Simulation summary

transition-state theory on r²SCAN+rVV10 run on CH3-terminated Si(111) (one CH3 per top-layer Si), etch step (*Si)3Si(CH3) + H2O(g) → (*Si)2Si(CH3)(OH) + *SiH (H2O breaking the Si-Si back bond), A_cell = 1.15 nm² (remark: this method missed its lab check on barriers) finished: log10 reaction rate (s⁻¹ per free site, from gas, 1 Torr, 25 °C) = -40.7, log10 reaction rate (s⁻¹ per free site, from gas, 1 Torr, 250 °C) = -22.4, log10 reaction rate (s⁻¹ per free site, from gas, 1 Torr, 600 °C) = -12.6, log base 10 of the per-second reaction rate constant of the adsorbed species at 25 °C = -34.4